With r2SCAN meta-GGA, we obtain for tetragonal Li2PtH4 in I4/mmm, tetragonal a unit cell dimension a of 4.770 Å and a c of 5.750 Å.
Calculations on Ga substituting for In in Sc3InN4 in C2/m (1 in 4) with r2SCAN meta-GGA yield a unit cell dimension a of 20.97 Å, a cell length b of 3.202 Å, a c of 5.550 Å, an average distance from the impurity site to the 6 nearest atoms of 2.216 Å and an atomic volume change ΔΩ/Ω_0 of -1.604 %.